Computed values

Task: estimate the r2SCAN+rVV10 result for ZrAs in Fm-3m.
Answer: total magnetic moment per atom 0.00 Bohr magnetons per atom

Q: What does r²SCAN give for Tb2Al3C3H2 in R3m (remark: 4f moments left out)?
A: The total magnetic moment per atom is 0.04 Bohr magnetons per atom.

Task: estimate the r²SCAN result for Cu2GeS3 in Imm2.
Answer: total magnetic moment per atom 0.00 Bohr magnetons per atom

Task: estimate the r²SCAN result for Ce2AsN2 in I4/mmm.
Answer: total magnetic moment per atom 0.00 Bohr magnetons per atom

Task: estimate the r²SCAN result for KBi2CuTe4 in P2/m.
Answer: total magnetic moment per atom 0.00 Bohr magnetons per atom

Q: What does GGA-PBE give for BaIrIn in P4/nmm?
A: The total magnetic moment per atom is 0.00 Bohr magnetons per atom.

Task: estimate the GGA-PBEsol result for ScIr2Si2 in I4/mmm.
Answer: total magnetic moment per atom 0.00 Bohr magnetons per atom

Task: estimate the r²SCAN result for TiRh2Cu in P4/mmm.
Answer: total magnetic moment per atom 0.00 Bohr magnetons per atom